Crystal	Space group	Method	Shear modulus [GPa]	Young's modulus [GPa]
F6 K5 Mn1 Nb1 O5 Zr1	P-421m	r²SCAN+U+rVV10	36	95
sodium silver tantalum oxide NaAg7Ta8O24	R3	DFT (r2SCAN)	20	57
As1 Ca1 F2 Sc1	P63mc	DFT (r2SCAN)	42	107
zirconium tungsten carbide Zr3WC4	R-3m	DFT (r2SCAN)	189	458
Ge1 Li3 Rh3 Sn2 Ti1 Zr2	Imm2	r²SCAN+rVV10	73	187
As2 Os1 P2	P21/c	r²SCAN+rVV10	107	262
Ba3 Li2 O16 P4 Zr1	P-1	DFT (r2SCAN)	28	74
bismuth copper oxide BiCu2O4	Imma	r²SCAN+U	39	105
calcium aluminum nitride CaAl2N2	P63/mmc	DFT (r2SCAN)	100	243
RbKPdP2	Cmcm	r²SCAN+rVV10	15	39
beryllium aluminum fluoride Be2AlF7	C2	DFT (r2SCAN)	49	121
VNiGa intermetallic	F-43m	DFT (r2SCAN)	80	208